amorphous multicomponent oxide with In, Ga and Zn cations in a mole ratio of 2:1:1, O atom (bonded to 2 In and 1 Ga; 3.02 Å from the defect) at interstitial H (charge -1; as a hydroxyl; nearest metals Zn at 2.4 Å, Zn at 2.4 Å, Ga at 2.8 Å, In at 2.9 Å and Ga at 3.0 Å) | r2SCAN (remark: such values missed their lab check; a learned potential made the glass; it may ionize in a larger cell; metals trap two of the electrons, and in HSE06 such forms are almost never as stable as charge +1) | ¹⁷O quadrupole coupling C_Q (eQV_zz/h): 5.42 MHz | quadrupolar asymmetry parameter η$_Q$: 0.23
gaseous PdCpF, name: (cyclopentadienyl)fluoropalladium | G0W0@ωB97X-D3(BJ)//ωB97X-D3(BJ) (remark: not checked against measurements; a ground state's spin is unsure) | ionisation energy of occupied level 19, counted from the highest, degenerate levels grouped: 19.0 eV | ionisation energy of occupied level 20, counted from the highest, degenerate levels grouped: 23.6 eV | ionisation energy of occupied level 21, counted from the highest, degenerate levels grouped: 28.1 eV | ionisation energy of occupied level 22, counted from the highest, degenerate levels grouped: 32.4 eV
reaction Si$_2$H$_6$* → SiH$_3$SiH$_2$* + H* on Si-terminated NbSi$_2$(10-12) precovered with 3.9 N(CH$_3$)$_2$ per nm², 1.53 nm² cell | r2SCAN+rVV10//rev-vdW-DF2 (remark: the same calculation in rev-vdW-DF2 missed its lab check on clean surfaces' barriers; the surface itself rearranges; the layer rearranges into a higher form than its reference, and a lower one may exist; an adsorbed state may be short-lived) | reverse E$_a$ relative to isolated adsorbed products: 1.23 eV
hydroxylated m-HfO$_2$(-111) surface (OH coverage: 2.3 nm⁻² terminal, 2.3 nm⁻² bridging), band of the bend of CH bonded to two C and Hf (mixed with the C-C stretch of CH bonded to two C and Hf; the highest in wavenumber of 6 such; 4 modes per cell) at the reacting site after the step O-H* + HfCp2Cl2 → O-Hf(C5H5)2Cl* + HCl, 1.3 nm² cell | r2SCAN+rVV10 (remark: such values missed their lab check in r2SCAN+rVV10; the product may have lower forms) | harmonic wavenumber of the lowest mode in the band: 1466 cm⁻¹ | harmonic vibrational frequency of the band's highest mode: 1479 cm⁻¹
corundum-type gallia, rhenium-on-gallium substitution | r2SCAN (remark: the spin is unsure) | Re local moment for q = +1 (PAW sphere): 2.50 μB
one extra Tl atom in 7% F fluorosilicate glass (SiOF), mean over cells' lowest sites | DD-PBE0 on r2SCAN geometries (remark: not checked against measurements; the glass is a bond-switching model; a charge between them is left out, as it didn't stay on the guest) | (3+/+) transition level above the valence band: 0.88 eV
bare RuO2(110), ordered monolayer of the carboxylic acid C7H6O2 (R-COOH → RCOO* + H*, R = phenyl, H* on a surface anion), 3.4 molecules per nm², 2 per cell | rev-vdW-DF2 (remark: not checked against measurements; r2SCAN+rVV10's magnetism here may be an artefact; without spin, though the layer may be magnetic) | energy of reaction per attached molecule starting from the unfunctionalised substrate and the gas (negative if downhill): -2.57 eV | monolayer formation energy per unit area from the uncoated surface and the gas (negative if favourable): -8.7 eV/nm²
amorphous multicomponent oxide with In, Ga and Zn cations in a mole ratio of 2:3:1, Ga atom (bonded to 4 O; 3.83 Å from the defect) at an O vacancy holding one H (charge -1; as H on metal; the missing O was bonded to 1 In, 2 Ga and 1 Zn; nearest metals Ga at 1.6 Å, Ga at 1.8 Å, Zn at 2.5 Å, In at 2.8 Å and Ga at 3.3 Å) | HSE06 on r2SCAN geometries (remark: such values missed their lab check; a learned potential made the glass; metals trap two of the electrons, and in HSE06 such forms are almost never as stable as charge +1) | nuclear quadrupole coupling constant C_Q of ⁷¹Ga: -23.5 MHz